[RPBE//r2SCAN+rVV10] hydroxylated rutile SnO2(110), with 4.7 terminal OH and 4.7 bridging OH per nm², after replacing 9.3 OH per nm² by F, reaction OH(surface) + 1/2 F2(g) → F(surface) + 1/2 O2(g) + 1/2 H2(g), 1.29 nm² cell (remark: not checked against measurements; sensitive to the slab's thickness): average reaction energy from zero to this coverage = -0.45 eV
[r2SCAN+rVV10] (0001) surface of β-Si3N4 with NH2 and NH coverages of 6.0 and 6.0 nm⁻², Ta atom (bonded to 5 Cl, and to N of the surface) of intact adsorbed TaCl5, coverage 0.67 per nm² (remark: a bond of the surface opens): d_min(Ta–Cl) = 2.35 angstrom, maximum bond distance r_max(Ta–Cl) = 2.45 angstrom, tantalum–nitrogen bond distance to the surface = 2.01 angstrom, height z (z = 0 at the top heavy atom of the adsorbate-free surface) = 2.1 angstrom
[r2SCAN meta-GGA] Cu adatom on the Al-terminated (11-1) surface of C2/m CuAl, top atoms shifted to the lowest form found in the cut's own cell, cell with β = 125° (remark: this method missed its lab check on pure metals' adatoms; its lowest form is Cu on Al's site plus Al adatom; a lower form of the defect may exist; this form of the face wouldn't be stable in equilibrium; the path runs obliquely to this direction): diffusion barrier E_m along [1-10] = 0.67 eV, Q_∥ (E_f + E_m) for diffusion parallel to [1-10], stoichiometric crystal at 300 °C = 1.17 eV, diffusion barrier along [1-10] measured from the lowest-energy metastable state on the pathway = 0.53 eV, migration barrier across [1-10] = 0.67 eV, Q_⊥ (E_f + E_m) for diffusion perpendicular to [1-10], stoichiometric crystal at 300 °C = 1.17 eV, barrier height for diffusion across [1-10] (lowest metastable state on the path taken as zero) = 0.53 eV
[B2GP-PLYP-D3(BJ)//ωB97X-D3(BJ)] dissociative attachment of a free electron to an isolated CuF molecule to form Cu⁻ and F (remark: not checked against measurements): minimum energy thermochemically required for the reaction at 0 K = 3.06 eV
[transition-state theory on r2SCAN+rVV10] bare TiN(100), bis(ethylcyclopentadienyl)ruthenium adsorbed on a full inhibitor layer of CF3COOH (bound by CF3COOH → C2O2F3* + ½ H2; 5.6 per nm²), 1.78 nm² cell (remark: not checked against measurements; with estimated vibrations): activation energy for molecular desorption from the Arrhenius equation at 250 °C = 0.63 eV, log10(ν_des / s⁻¹) for desorption of the intact molecule at 250 °C = 18.2, log10[k_des,mol (s⁻¹)] at 150 °C = 10.7, log10[k_des,mol (s⁻¹)] at 250 °C = 12.2
[HSE06 on r2SCAN geometries] amorphous In-Ga-Zn oxide (In:Ga:Zn = 1:4:1), Ga atom (neighbours O at 1.86, 1.89, 1.90 and 1.95 Å; nearest metal Ga at 2.90 Å; 2.39 Å from the defect) at an O vacancy holding one H (charge 0; as H on metal; the missing O was bonded to 1 In and 3 Ga; nearest metals Ga at 1.8 Å, Ga at 2.0 Å, Ga at 2.4 Å, In at 2.5 Å and Ga at 3.3 Å) (remark: not checked against measurements; a learned potential made the glass; this method's Ga and In couplings were 30 to 70% too small in two measured radicals; the isotropic part lacks core polarization; this form is never the stable one in HSE06): ⁶⁹Ga isotropic hyperfine coupling constant = 323 MHz, smallest-magnitude ⁶⁹Ga A-tensor principal value = 295 MHz, principal ⁶⁹Ga HFCC (middle in magnitude) = 300 MHz, ⁶⁹Ga hyperfine coupling A_zz (largest-magnitude principal value) = 375 MHz
[HSE06 hybrid DFT] tetragonal P42/nmc Hf0.5Zr0.5O2 with Bi substituting 18.8% of the cation sites and charge-compensating vacancies on 4.69% of the O sites, stress-free, one quasi-random Hf13Zr13Bi6O61 cell (remark: not checked against measurements; the tetragonal cell is distorted, and is tetragonal only on average): mean optical dielectric constant = 4.81
[LAK on r2SCAN geometries] amorphous oxide with a metal composition of In:Ga:Zn = 4:1:1, O atom (bonded to 3 In and 1 Ga at 1.86 to 2.44 Å), defect-free, quenched sample 4 (remark: such values missed their lab check; a learned potential made the glass): ¹⁷O quadrupolar coupling constant C_Q = -3.03 MHz